Calculated properties

| compound | symmetry | system | method | remark | result |
|---|---|---|---|---|---|
| CoIr3Sb4Te4 | R3 | +1.2% biaxial strain in the (0001) plane | HSE06 hybrid DFT | - | out-of-plane strain normal to (0001) -0.723 % |
| Ba₂TiS₂Te₂ | I4/mmm | - | HSE06 hybrid DFT | doubtful: it includes the strain energy of another functional's geometry | E_form -1.8 eV per atom |
| ordered Hg₀.₄Zn₀.₆S₀.₂Se₀.₈ | R3m | - | DFT (PBEsol) | - | incompressibility 60 GPa |
| NaCuHgSiS₄ | I-4 | - | HISS | - | average volume per atom 21 Å3/atom |